Calculated properties

When La3RhIn5 in P-62m is calculated with r²SCAN, the colour parameter L* is 78, the redness (a*) is 3, the yellowness (b*) is 0.00 and the C* value in CIELAB color space is 3.

When SrRhCu in Imma is calculated with r²SCAN, the Rh 4d electron count per atom (filled states) is 8.8, the rhodium 4d band centre (filled states only, Fermi level at zero) is -1.91 eV, the Cu 3d electron count per atom (filled states) is 9.8 and the copper 3d band centre (filled states only, Fermi level at zero) is -2.96 eV.

We ran r²SCAN on V2BaAs2 in I4/mmm and found that its net magnetization is 0.0 μ_B/atom.

When VRhMnO6 in P-31c is calculated with HSE06, the calculated E_g (direct) is 1.75 eV.